Crystal & Symmetry & Functional & Formation energy [eV per atom] \\
\hline
InGa₃Se₄Te₂ & Cm, No. 8 & PET-OMAD-S+D3(BJ) (machine-learned potential) & -0.4 \\